| compound | space group | system | functional | phonon frequency at 50% of cumulative κ$_{lat}$ (grain size 100 nm) [cm⁻¹] | phonon frequency at 90% of cumulative κ$_{lat}$ (grain size 100 nm) [cm⁻¹] |
|---|---|---|---|---|---|
| MgInAlF$_6$ | P312 | at 300 K | DFT (r2SCAN) | 145 | 339 |
| Mg$_4$ZnSe$_5$ | R3m | at 300 K | r2SCAN+rVV10 | 67 | 118 |
| CaGeO$_3$ garnet | - | at 600 K | DFT (r2SCAN) | 69 | 182 |
| cubic Co$_3$O$_4$ | - | at 600 K | r2SCAN+U | 132 | 320 |
| CaCuO$_2$ | Cmmm | at 300 K | DFT (r2SCAN) | 129 | 322 |
| Ga$_3$AsTeSe$_2$ | Cm | at 300 K | r2SCAN+rVV10 | 58 | 98 |
| CaMnGe | P4/nmm | at 300 K | DFT (r2SCAN) | 93 | 180 |
| CuSeO$_3$ | P2$_1$/c | at 300 K | r2SCAN+rVV10 | 60 | 192 |
| SnRuSbO$_6$ | P4$_2$nm | at 300 K | DFT (r2SCAN) | 118 | 249 |
| CdGa$_4$Sb$_4$Se | R3m | at 600 K | r2SCAN+rVV10 | 56 | 104 |
| KAmSe$_4$ | P4/nbm | at 300 K | r2SCAN+rVV10 | 47 | 105 |
| TiMnRhSi | F$\bar{4}$3m | at 300 K | DFT (r2SCAN) | 153 | 284 |
| FeAsSe | P21/c | at 300 K | DFT (r2SCAN) | 119 | 210 |
| CuAuGa$_2$O$_4$ | P$\bar{6}$m2 | at 300 K | DFT (r2SCAN) | 108 | 276 |
| MgSi$_{23}$ | Pm$\bar{3}$n | at 300 K | DFT (r2SCAN) | 125 | 274 |
| In$_3$Si$_{23}$ | Pm$\bar{3}$n | at 300 K | DFT (r2SCAN) | 204 | 261 |